Q: What does r²SCAN give for the (211) Na4Ga3Ge3O12Br sodalite surface (outermost layer O (out of NaGaGeO2), subsurface half a plane of Na, half a plane of O and GaGe, from the bulk band edges)?
A: The IP is 7.83 eV.

Task: estimate the HSE06 result for the (311) surface of AlCr5Se8 (F-43m) (ending in Cr (out of 3 Cr) over 2 Se (out of 3 Se) and Cr, from the bulk band edges).
Answer: IP 4.73 eV

Q: What does r²SCAN give for the (100) surface of VS (Cmcm) (ending in S over V, from the bulk band edges)?
A: The IP is 4.92 eV.

Q: What does r2SCAN+rVV10 give for the (11-2) C3H5LiO4 surface (P2_1/c) (outermost layer H (out of Li2H5CO), subsurface Li2H4CO (out of Li2H5CO) and HO3, from the bulk band edges)?
A: The IP is 6.75 eV.